Calculated properties

Calculations on an In atom (bonded to 6 O at 2.17 to 2.33 Å) in amorphous In-Zn oxide (In:Zn = 5:1) (defect-free, quenched sample 6) with r²SCAN with semicore states (remark: such values missed their lab check, which had only other elements; a learned potential made the glass) yield a quadrupole coupling C_Q of ¹¹⁵In of 206 MHz.